Computed values

yttrium tin fluoride (YSnF7) [P2_1], Er_Y, 1/4 substitution / PBEsol / lattice parameter along the a axis: 5.942 Å / length of lattice vector b: 5.736 Å / unit cell dimension c: 8.145 Å / mean dopant-site bond length (CN = 8): 2.258 Å / per-atom volume change ΔV/V_0: -0.128 %
Co7Pt intermetallic [Fm-3m] / LDA / near-Fermi-level density of states (DOS, window half-width ≈ 0.4 eV): 1.276 states/eV per atom / spin polarisation near the Fermi level: -54.62 % / largest single-site spin moment (m_max): 1.791 Bohr magnetons